Calculated properties

1. B in an interstitial site at the coincidence boundary between WSi2(110) (tetragonal) and SiC(111) (3C polytype, Si-terminated), one solute atom per 0.71 nm², matched at 4:9 surface cells, rotated by 0.2°, SiC strained by -1.7% and -2.5%: DFT-PBEsol (remark: not checked against measurements; an idealized interface, with no sites tried inside the SiC) segregation energy from an interstitial site in bulk WSi2 (negative if bound) (most stable site) -2.11 eV